DFT results

r²SCAN+D4 run on CBrN [I4mm] (remark: doubtful: it includes the strain energy of another functional's geometry) finished: E_form = 0.41 eV atom⁻¹; vs experiment: CBrN (Pmmn): formation enthalpy 33.58 kcal/mol (298 K)
SOGGA run on ScTiHf2Pd12 [I4/mmm], uniaxial strain ε = -0.5% along [100] finished: density of electronic states g(E) within roughly 0.4 eV on either side of the Fermi level = 0.193 states/eV per atom, strain energy = 0.323 meV/atom, σ (uniaxial, tension positive) = -1.398 GPa
HSE06+D3(BJ) run on TiMo2S2Se4 [P3m1], uniaxial strain ε = -2% along [1-100] finished: theoretical energy band gap = 0.00 eV
N12 run on BaMgAgGa [R3m], uniaxial strain ε = +1.2% along [0001] (remark: doubtful) finished: strain energy = 0.484 meV/atom